Calculated properties

compound & symmetry & system & theory & remark & ⁶⁹Ga principal hyperfine coupling constant (smallest in magnitude) [MHz] & ⁶⁹Ga principal hyperfine coupling constant (second largest in magnitude) [MHz] & largest-magnitude principal value of the ⁶⁹Ga hyperfine tensor [MHz] \\
\hline
beta-gallium(III) oxide & C2/m & carbon replacing oxygen paired with germanium replacing gallium (CO–GeGa), charge 0, spin 1/2, on the Ga site with 4 O at a mean 1.84 Å and the O site with 3 Ga at a mean 1.87 Å, about C1 symmetry, nucleus: Ga with 3 O at 1.85 to 1.90 Å and 1 C at 1.89 Å, 1.89 Å from the atom with the most spin & HSE06 & the isotropic part lacks core polarization & -159 & -173 & -177 \\
wurtzite gallium(III) nitride & - & calcium replacing gallium paired with an interstitial fluorine atom (Ca(Ga)–F(i)), charge -1, spin 1/2, about C1 symmetry, nucleus: Ga with 4 N at 1.93 to 1.97 Å, 1.97 Å from the atom with the most spin & HSE06 & the isotropic part lacks core polarization & -75.3 & -76.2 & -81.9 \\